First-principles data

| Crystal | Symmetry | Case | experimental value | Method | Result |
|---|---|---|---|---|---|
| SrCu3Sn4O12 | Im-3 | Ag substituting for Cu, 1 in 6 | - | DFT-PBE | highest spin moment of any atom 0.608 μB |
| OsPt4 | R-3m, no. 166 | neutral vacant Pt site (next to 12 Pt), 35-atom supercell | - | PBE+rVV10L | average DOS within approximately ±0.4 eV of the Fermi level 1.150 states/eV per atom |
| Au | Fm-3m | (311) surface, 13.8 Å film | Au (Fm-3m): mean surface energy 1.39 J/m² (at melting point) | PET-OMAD-S (machine-learned potential) | surface formation energy 1.2 J/m^2 |
| SbPO4 | P21/m | (010) surface, 10.9 Å film | - | DFT (r2SCAN) | CBM depth below vacuum 3.1 eV |